DFT results

Task: estimate the r²SCAN result for an isolated Mg solute atom in monoclinic nickel palladium silicide (Ni<sub>3</sub>PdSi<sub>4</sub>) (P2<sub>1</sub>/m) (remark: it replaces Si; with a chemical potential of -0.1 eV for the replaced atom).
Answer: heat of solution ΔH<sub>sol</sub> from the pure element -0.02 eV

Task: estimate the r2SCAN+rVV10 result for an isolated Ga solute atom in hexagonal graphite (C) (remark: it replaces C).
Answer: heat of solution ΔH<sub>sol</sub> from the pure element 6.70 eV, E<sub>sol</sub> at the solubility limit 6.70 eV, volume change ΔV 9.2 Å³ per solute atom and E<sub>bind</sub> of the solute with its most strongly bound neighboring vacancy 8.36 eV

Q: What does r²SCAN give for an isolated Si solute atom in tetragonal gadolinium bismuth oxide (Gd<sub>2</sub>BiO<sub>2</sub>) (I4/mmm) (remark: it replaces Bi; with a chemical potential of -1.4 eV for the replaced atom)?
A: The heat of solution ΔH<sub>sol</sub> from the pure element is 0.28 eV.

Q: What does r²SCAN give for a dilute Al solute in Zr3Zn3N (Fd-3m) (remark: it replaces Zn; with a chemical potential of -0.44 eV for the replaced atom)?
A: The heat of solution ΔH<sub>sol</sub> from the pure element is -0.87 eV.

Task: estimate the r²SCAN result for a dilute Ta solute in Au (Fm-3m) (remark: it replaces Au).
Answer: heat of solution ΔH<sub>sol</sub> from the pure element 0.23 eV, E<sub>sol</sub> at the solubility limit 0.54 eV, volume change ΔV 0.1 Å³ per solute atom and E<sub>bind</sub> of the solute with its most strongly bound neighboring vacancy -0.15 eV

Task: estimate the r²SCAN result for an isolated Cr solute atom in hexagonal lutetium nickel boride (LuNi<sub>4</sub>B) (P6/mmm) (remark: it replaces Ni; with a chemical potential of -0.3 eV for the replaced atom).
Answer: heat of solution ΔH<sub>sol</sub> from the pure element 0.36 eV

Task: estimate the r²SCAN result for a dilute As solute in ScPdGe (P-62m) (remark: it replaces Ge; with a chemical potential of -1.11 eV for the replaced atom).
Answer: heat of solution ΔH<sub>sol</sub> from the pure element -1.87 eV

Task: estimate the r²SCAN result for an isolated Mn solute atom in NiAs-type RhTe (remark: it replaces Te; with a chemical potential of -0.73 eV for the replaced atom).
Answer: heat of solution ΔH<sub>sol</sub> from the pure element -0.52 eV

Task: estimate the r²SCAN result for an isolated Mn solute atom in C14 Laves phase TiFe<sub>2</sub> (P6<sub>3</sub>/mmc) (remark: it replaces Ti; with a chemical potential of -0.63 eV for the replaced atom).
Answer: heat of solution ΔH<sub>sol</sub> from the pure element -0.27 eV

Task: estimate the r²SCAN result for an isolated Ca solute atom in tetragonal niobium phosphide (NbP) (I4<sub>1</sub>md) (remark: it replaces Nb; with a chemical potential of -2.11 eV for the replaced atom).
Answer: heat of solution ΔH<sub>sol</sub> from the pure element 0.50 eV

Task: estimate the r2SCAN+rVV10 result for an isolated Al solute atom in rhombohedral platinum telluride (Pt<sub>2</sub>Te<sub>3</sub>) (R-3m) (remark: it replaces Te; with a chemical potential of -0.52 eV for the replaced atom).
Answer: heat of solution ΔH<sub>sol</sub> from the pure element -0.48 eV

Q: What does r2SCAN+rVV10 give for an isolated Al solute atom in cubic terbium antimonide (Tb<sub>4</sub>Sb<sub>3</sub>) (I-43d) (remark: it replaces Sb; with a chemical potential of -2.51 eV for the replaced atom)?
A: The heat of solution ΔH<sub>sol</sub> from the pure element is -0.48 eV.

Q: What does r²SCAN give for a dilute Mn solute in Al (Fm-3m) (remark: it replaces Al)?
A: The heat of solution ΔH<sub>sol</sub> from the pure element is -0.62 eV, the E<sub>sol</sub> at the solubility limit is 0.31 eV, the volume change ΔV is -4.0 Å³ per solute atom and the impurity magnetic moment is 3.4 μ_B.

Task: estimate the r2SCAN+rVV10 result for a dilute yttrium atom occupying a tin lattice site in α-SnO (remark: with a chemical potential of 0.0 eV for the replaced atom).
Answer: heat of solution ΔH<sub>sol</sub> from the pure element -3.54 eV

Q: What does r²SCAN give for an isolated Cu solute atom in tetragonal Sr<sub>2</sub>Cr<sub>3</sub>As<sub>2</sub>O<sub>2</sub> (I4/mmm) (remark: it replaces Cr; with a chemical potential of -0.24 eV for the replaced atom)?
A: The heat of solution ΔH<sub>sol</sub> from the pure element is 0.02 eV.

Q: What does r²SCAN give for a dilute Cu solute in Sc3CoGa5 (P-62m) (remark: it replaces Co; with a chemical potential of -0.62 eV for the replaced atom)?
A: The heat of solution ΔH<sub>sol</sub> from the pure element is -0.85 eV.

Task: estimate the r²SCAN result for an isolated Nb solute atom in orthorhombic Ti<sub>2</sub>Ge<sub>3</sub>Si (C222<sub>1</sub>) (remark: it replaces Ti; with a chemical potential of -1.33 eV for the replaced atom).
Answer: heat of solution ΔH<sub>sol</sub> from the pure element -1.26 eV

Q: What does r²SCAN give for an isolated Ge solute atom in orthorhombic Ni<sub>2</sub>Si (remark: it replaces Si; with a chemical potential of -1.27 eV for the replaced atom)?
A: The heat of solution ΔH<sub>sol</sub> from the pure element is -0.39 eV.

Task: estimate the r²SCAN result for an isolated As solute atom in monoclinic nickel platinum silicide (NiPtSi<sub>2</sub>) (P2<sub>1</sub>/m) (remark: it replaces Si; with a chemical potential of -0.37 eV for the replaced atom).
Answer: heat of solution ΔH<sub>sol</sub> from the pure element 0.46 eV

Q: What does r²SCAN give for a dilute oxygen atom occupying a boron lattice site in tetragonal vanadium boride (V<sub>3</sub>B<sub>2</sub>) (P4/mbm) (remark: with a chemical potential of -1.99 eV for the replaced atom)?
A: The heat of solution ΔH<sub>sol</sub> from the pure element is -2.21 eV.

Task: estimate the r²SCAN result for a dilute Sb solute in orthorhombic PtSi (Pnma) (remark: it replaces Si; with a chemical potential of -0.44 eV for the replaced atom).
Answer: heat of solution ΔH<sub>sol</sub> from the pure element 1.28 eV

Q: What does r²SCAN give for a dilute boron atom occupying a silicon lattice site in monoclinic nickel palladium silicide (NiPd<sub>3</sub>Si<sub>4</sub>) (P2<sub>1</sub>/m) (remark: with a chemical potential of 0.0 eV for the replaced atom)?
A: The heat of solution ΔH<sub>sol</sub> from the pure element is 1.41 eV.

Task: estimate the r²SCAN result for an isolated Hf solute atom in hexagonal close-packed Ru (remark: it replaces Ru).
Answer: heat of solution ΔH<sub>sol</sub> from the pure element -0.54 eV, E<sub>sol</sub> at the solubility limit 1.19 eV, volume change ΔV 6.3 Å³ per solute atom and E<sub>bind</sub> of the solute with its most strongly bound neighboring vacancy 0.39 eV

Task: estimate the r²SCAN result for an isolated Mn solute atom in hexagonal cobalt tantalum sulfide (Co<sub>2</sub>Ta<sub>9</sub>S<sub>6</sub>) (P-62m) (remark: it replaces Co; with a chemical potential of -0.43 eV for the replaced atom).
Answer: heat of solution ΔH<sub>sol</sub> from the pure element 0.15 eV